Within RPBE//r²SCAN+rVV10, the reaction Y* + F* + C2H6(g) → Y(C2H5)* + HF(g) at a top Y atom (originally bonded to 8 F) on YF<sub>3</sub> surface with (010) orientation (in-plane supercell area: 1.66 nm2) (remark: not checked against measurements) is found to have a reaction energy of the ligand's uptake of 3.16 eV.
The reaction Hf* + F* + H2(g) → HfH* + HF(g) at a top Hf atom (originally bonded to 6 F) on amorphous form of HfF<sub>4</sub> (in-plane supercell area: 1.39 nm2) was studied in ωB97M-V//r²SCAN+rVV10 (remark: not checked against measurements; one site of one small amorphous model), where its reaction energy of the ligand's uptake equals 2.18 eV.
Within HSE06-D3(BJ)//r²SCAN+rVV10, the reaction Al* + F* + Sn(acac)2(g) → Al(acac)* + SnF(acac)(g) at a top Al atom (originally bonded to 5 F) on amorphous form of AlF<sub>3</sub> (in-plane supercell area: 1.39 nm2) (remark: not checked against measurements; one site of one small amorphous model) is found to have a reaction energy of the ligand's uptake of -0.68 eV.
Within rev-vdW-DF2//r²SCAN+rVV10, the reaction Zn* + Htfac(g) → Zn(tfac)* + H* (on O) (tfac = trifluoroacetylacetonate) at a top Zn atom (originally bonded to 3 O) on bare wurtzite ZnO(10-10) (1.34 nm² cell) (remark: not checked against measurements) is found to have a reaction energy of the ligand's uptake of -2.06 eV.
The reaction Al* + F* + SiBr4(g) → AlBr* + SiFBr3(g) at a top Al atom (originally bonded to 3 O and 3 F) on F-terminated α-Al<sub>2</sub>O<sub>3</sub>(0001) (15.3 F/nm²) (in-plane supercell area: 1.37 nm2) was studied in HSE06-D3(BJ)//r²SCAN+rVV10 (remark: not checked against measurements), where its reaction energy of the ligand's uptake equals 0.76 eV.
The reaction Ga(acac)* + F* + Sn(acac)2(g) → Ga(acac)2* + SnF(acac)(g) at a top Ga atom (originally bonded to 3 F and 2 O) on fluorinated β-Ga<sub>2</sub>O<sub>3</sub>(010) with 11.6 F/nm² (in-plane supercell area: 1.37 nm2) was studied in ωB97M-V//r²SCAN+rVV10 (remark: not checked against measurements; a state may be metastable; the surface is metastable, as it has a lower form), where its reaction energy of the ligand's uptake equals -0.51 eV.
Within RPBE//r²SCAN+rVV10, the reaction InI2* + F* + SiI4(g) → InI3* + SiFI3(g) at a top In atom (originally bonded to 6 F) on InF<sub>3</sub> surface with (01-12) orientation (in-plane supercell area: 1.17 nm2) (remark: not checked against measurements; a state may be metastable) is found to have a reaction energy of the ligand's uptake of 0.06 eV.
The reaction Ti(HCOO)2* + HCOOH(g) → Ti(HCOO)3* + H* (on O) at a top Ti atom (originally bonded to 5 O) on bare rutile TiO2(110) (1.15 nm² cell) was studied in ωB97M-V//r²SCAN+rVV10 (remark: not checked against measurements; a state may be metastable; sensitive to the slab's thickness), where its reaction energy of the ligand's uptake equals -0.65 eV.
Within rev-vdW-DF2//r²SCAN+rVV10, the reaction Mg(acac)* + F* + Sn(acac)2(g) → Mg(acac)2* + SnF(acac)(g) at a top Mg atom (originally bonded to 5 F) on MgF<sub>2</sub> surface with (110) orientation (in-plane supercell area: 1.58 nm2) (remark: not checked against measurements; a state may be metastable) is found to have a reaction energy of the ligand's uptake of 0.04 eV.
Within RPBE//r²SCAN+rVV10, the reaction Hf(Me2amd)2* + F* + H(Me2amd)(g) → Hf(Me2amd)3* + HF(g) (Me2amd = N,N'-dimethylacetamidinate) at a top Hf atom (originally bonded to already come out onto the surface, 6.3 Å from its site, and has 6 F) on HfO<sub>2</sub>(-111) (monoclinic, fluorinated surface, 18.3 F/nm²) (for a reconstructed variant of the surface, lateral cell area 1.31 nm²) (remark: not checked against measurements; includes a rearrangement of the surface; the surface has many rebuilt forms, and lower ones may exist; the surface is metastable, as it has a lower form) is found to have a reaction energy of the ligand's uptake of 2.11 eV.
Within r²SCAN+rVV10, the reaction Cu(CO)* + CO(g) → Cu(CO)2* at a top Cu atom (originally bonded to 4 Cl) on CuCl<sub>2</sub> surface with (001) orientation (in-plane supercell area: 1.67 nm2) (remark: not checked against measurements; a lower magnetic state may exist; an electron also moves, which the equation doesn't show; its electronic state is in doubt) is found to have a reaction energy of the ligand's uptake of -0.29 eV.
Within HSE06-D3(BJ)//r²SCAN+rVV10, the reaction Hf(OCH3)2* + F* + Si(CH3)3(OCH3)(g) → Hf(OCH3)3* + SiF(CH3)3(g) at a top Hf atom (originally bonded to already come out onto the surface, 6.3 Å from its site, and has 6 F) on fluorinated monoclinic HfO2(-111), with 18.3 F per nm² (in a rebuilt form of the surface, 1.31 nm² cell) (remark: not checked against measurements; includes a rearrangement of the surface; the surface has many rebuilt forms, and lower ones may exist; the surface is metastable, as it has a lower form) is found to have a reaction energy of the ligand's uptake of -0.35 eV.
The reaction La(HCOO)* + F* + HCOOH(g) → La(HCOO)2* + HF(g) at a top La atom (originally bonded to 9 F) on LaF<sub>3</sub> surface with (0001) orientation (in-plane supercell area: 1.33 nm2) was studied in rev-vdW-DF2//r²SCAN+rVV10 (remark: not checked against measurements), where its reaction energy of the ligand's uptake equals -0.14 eV.
The reaction Zn* + F* + Ga(NMe2)3(g) → Zn(NMe2)* + GaF(NMe2)2(g) at a top Zn atom (originally bonded to 5 F) on ZnF2(110) (1.65 nm² cell) was studied in HSE06-D3(BJ)//r²SCAN+rVV10 (remark: not checked against measurements), where its reaction energy of the ligand's uptake equals 0.44 eV.
The reaction Sc* + NH3(g) → Sc(NH3)* at a top Sc atom (originally bonded to 5 F) on ScF3(100) at its fivefold site (1.62 nm² cell) was studied in RPBE//r²SCAN+rVV10 (remark: not checked against measurements), where its reaction energy of the ligand's uptake equals -1.20 eV.
The reaction Zr(OCH3)2* + F* + Si(CH3)3(OCH3)(g) → Zr(OCH3)3* + SiF(CH3)3(g) at a top Zr atom (originally bonded to 6 F) on (100)-oriented β-ZrF<sub>4</sub> surface (in-plane supercell area: 1.54 nm2) was studied in HSE06-D3(BJ)//r²SCAN+rVV10 (remark: not checked against measurements; a state may be metastable), where its reaction energy of the ligand's uptake equals -0.03 eV.